{"compound": "hydroxylated anatase TiO2(001) at a terminal OH coverage of 4.7 nm⁻²", "system": "Ti atom (in C12H30N3Ti; bonded to 3 N, and to O of the surface) of the adsorbed product of the step O-H* + Ti(NEt2)4 → O-Ti(NEt2)3* + HNEt2, surface concentration Γ = 0.78 nm⁻²", "method": "r2SCAN ΔSCF on r2SCAN+rVV10 geometries", "remark": "its lab check passed, but had no case like this; the real surface's full reconstruction is left out; the product may have lower forms; less sure for a transition metal in a compound", "core-level Ti 2p3/2 binding-energy shift (relative to the substrate's own line) [eV]": -2.72, "initial-state part of the Ti 2p3/2 shift (relative to the substrate's own line) [eV]": -2.86, "final-state (screening) part of the Ti 2p3/2 shift (relative to the substrate's own line) [eV]": 0.14}
{"compound": "clean TiN(100)", "system": "surface Ti atom (bonded to 5 N, and to O of the adsorbate; level with the adsorbate-free surface's top heavy atom; one of 3 alike) beside the adsorbed product of the step Ti(OiPr)4 → Ti(OiPr)3* + OiPr*, surface concentration Γ = 0.86 nm⁻²", "method": "PBEsol ΔSCF on r2SCAN+rVV10 geometries", "remark": "its lab check passed, but had no case like this; not fully relaxed in its magnetic state; the product may have lower forms", "core-level Ti 2p3/2 binding-energy shift (relative to the substrate's own line) [eV]": 0.20}